Computed values

Q: What does LDA on r²SCAN+rVV10 geometries give for an unsupported 5-cation-layer HfO2 (111) slab cleaved from the cubic Fm-3m phase (at +3% biaxial strain, bare, held to its symmetry) (remark: not checked against measurements)?
A: The energy of the equally strained crystal that it was cut from relative to the bulk monoclinic (P21/c) phase without strain is 250.2 meV per cation.

Task: estimate the CCSD(T)//ωB97X-D3(BJ) result for gaseous WO2(NH2) (name: amidodioxotungsten) (remark: not checked against measurements).
Answer: vertical ionization energy 9.12 eV, adiabatic ionization energy 8.58 eV, vertical electron affinity 1.71 eV, adiabatic electron affinity 1.91 eV and anion vertical detachment energy 1.93 eV